DFT results

MACE-MPA-0 (machine-learned potential) run on PbGe8Si3 [P3m1], shear strain of +0.75% between the [1-100] and [11-20] directions finished: wavenumber of the lowest-lying optical phonon at the Brillouin zone centre (negative if imaginary) = 33.22 cm-1
DFT (PBEsol) run on Zr3GeO8 [I-42m], -1% equibiaxial strain in (110) finished: wavenumber of the lowest-lying optical phonon at the Brillouin zone centre (negative if imaginary) = 130.9 cm-1, average ε_∞ = 5.254, directionally averaged long-wavelength refractive index = 2.292
DFT (PBEsol) run on Na2LiRhCl6 [R3], +1.6% axial strain along [0001] at fixed cross-section finished: wavenumber of the lowest-lying optical phonon at the Brillouin zone centre (negative if imaginary) = 58.78 cm-1, average ε_∞ = 3.082, directionally averaged long-wavelength refractive index = 1.756, birefringence (n_e − n_o) = -0.155
HISS+SOC run on magnesium germanium diphosphide (MgGeP2) [I-42d], -2% equibiaxial strain in (100) finished: wavenumber of the lowest-lying optical phonon at the Brillouin zone centre (negative if imaginary) = 118.9 cm-1
HSE06 hybrid DFT run on Ga3AlAs3N [Pmm2], on the lattice of Ga3AlP3N finished: wavenumber of the lowest-lying optical phonon at the Brillouin zone centre (negative if imaginary) = 60.29 cm-1
DFT (PBEsol) run on Sc2InY2N5 [I4mm] finished: wavenumber of the lowest-lying optical phonon at the Brillouin zone centre (negative if imaginary) = -39.01 cm-1
DFT (PBEsol) run on Nb2MoAlC2 [P63mc] finished: wavenumber of the lowest-lying optical phonon at the Brillouin zone centre (negative if imaginary) = 63.41 cm-1, phonon-limited in-plane resistivity ρ_ab at 300 K = 43.26 μΩ cm, c-axis electron-phonon resistivity at 300 K = 106.4 μΩ cm, EPC constant λ = 0.506, electronic mean free path at T = 300 K = 3.616 nm
HSE06 hybrid DFT run on Cu4Sn [I4/m], +1.6% biaxial strain in the (001) plane finished: wavenumber of the lowest-lying optical phonon at the Brillouin zone centre (negative if imaginary) = 92.63 cm-1
DFT (PBEsol) run on Mo2BGa [P63/mmc] finished: wavenumber of the lowest-lying optical phonon at the Brillouin zone centre (negative if imaginary) = 93.49 cm-1, phonon-limited in-plane resistivity ρ_ab at 300 K = 16.48 μΩ cm, c-axis electron-phonon resistivity at 300 K = 35.07 μΩ cm, EPC constant λ = 0.327, electronic mean free path at T = 300 K = 6.920 nm
HSE06 hybrid DFT run on B2NP [P3m1], +2% equibiaxial strain in (10-10) finished: wavenumber of the lowest-lying optical phonon at the Brillouin zone centre (negative if imaginary) = 296.6 cm-1
DFT (PBEsol) run on Ca3AlO4F [I4/mcm], constrained to the Sr3AlO4F lattice finished: wavenumber of the lowest-lying optical phonon at the Brillouin zone centre (negative if imaginary) = -133.3 cm-1, average ε_∞ = 3.487, directionally averaged long-wavelength refractive index = 1.867, birefringence (n_e − n_o) = -0.016
PET-OMAD-S (machine-learned potential) run on NaLiBe2Sb2 [P-3m1], uniaxial strain ε = +1.2% along [11-20] finished: wavenumber of the lowest-lying optical phonon at the Brillouin zone centre (negative if imaginary) = 51.58 cm-1
PET-OMAD-S (machine-learned potential) run on ZrVCSi [P-3m1] finished: wavenumber of the lowest-lying optical phonon at the Brillouin zone centre (negative if imaginary) = 108.4 cm-1
MACE-MPA-0 (machine-learned potential) run on Sr2SiGeO6 [P21] finished: wavenumber of the lowest-lying optical phonon at the Brillouin zone centre (negative if imaginary) = 48.15 cm-1
r2SCAN meta-GGA run on Mn2OsC6As6 [P-31m] finished: wavenumber of the lowest-lying optical phonon at the Brillouin zone centre (negative if imaginary) = 28.35 cm-1
r2SCAN+D3(BJ) run on Nb4C2SeSTe2 [Cm], +1% biaxial strain in the (100) plane finished: wavenumber of the lowest-lying optical phonon at the Brillouin zone centre (negative if imaginary) = 94.66 cm-1
PBE0 run on Lu2Al2GaN5 [R-3m] finished: wavenumber of the lowest-lying optical phonon at the Brillouin zone centre (negative if imaginary) = 62.21 cm-1
PBEsol+SOC run on Hf4N [Pm-3m], uniaxial strain ε = -2.25% along [001] finished: wavenumber of the lowest-lying optical phonon at the Brillouin zone centre (negative if imaginary) = 117.7 cm-1
r2SCAN meta-GGA run on Cd5Se3Te2 [Imm2] finished: wavenumber of the lowest-lying optical phonon at the Brillouin zone centre (negative if imaginary) = 30.83 cm-1
DFT (PBEsol) run on CdLaCuGa2 [I-4m2] finished: wavenumber of the lowest-lying optical phonon at the Brillouin zone centre (negative if imaginary) = 58.14 cm-1, phonon-limited in-plane resistivity ρ_ab at 300 K = 16.87 μΩ cm, c-axis electron-phonon resistivity at 300 K = 12.20 μΩ cm, EPC constant λ = 0.354, electronic mean free path at T = 300 K = 10.08 nm
DFT (PBEsol) run on W8Hg [I4/mmm], +1.2% uniaxial strain along [001] finished: wavenumber of the lowest-lying optical phonon at the Brillouin zone centre (negative if imaginary) = 65.15 cm-1
DFT (PBEsol) run on Ba3VSe5 [I4/mcm] finished: wavenumber of the lowest-lying optical phonon at the Brillouin zone centre (negative if imaginary) = 38.39 cm-1
r2SCAN meta-GGA run on Na2YGaS4 [I-4] finished: wavenumber of the lowest-lying optical phonon at the Brillouin zone centre (negative if imaginary) = 89.82 cm-1, average ε_∞ = 3.904, directionally averaged long-wavelength refractive index = 1.976, birefringence (n_e − n_o) = 0.005
r2SCAN meta-GGA run on CsZnGaF6 [P312] finished: wavenumber of the lowest-lying optical phonon at the Brillouin zone centre (negative if imaginary) = 57.34 cm-1, average ε_∞ = 2.023, directionally averaged long-wavelength refractive index = 1.423, birefringence (n_e − n_o) = -0.020